DFT results

Within GGA-PBE, Mn2BiCl (P3m1) is found to have a mean atomic volume of 23.8 Å³ per atom.
Within MACE-MPA-0 (machine-learned potential), Ru2GaP (P21) (-1% uniaxial strain along [001]) is found to have a mean atomic volume of 13.7 Å³ per atom.